DFT results

G0W0 from r2SCAN run on ordered Mg0.5Cd0.5O (R-3m) finished: calculated difference between the direct and fundamental G0W0 band gaps without excitonic effects = 0.54 eV
G0W0 from r2SCAN run on rhombohedral BiAlO3 finished: calculated difference between the direct and fundamental G0W0 band gaps without excitonic effects = 0.06 eV
G0W0 from r2SCAN run on Mg2CdO3 (P-3m1) finished: calculated difference between the direct and fundamental G0W0 band gaps without excitonic effects = 0.13 eV
G0W0 from r2SCAN run on MgZn2Se3 (Cc) finished: calculated difference between the direct and fundamental G0W0 band gaps without excitonic effects = 0.00 eV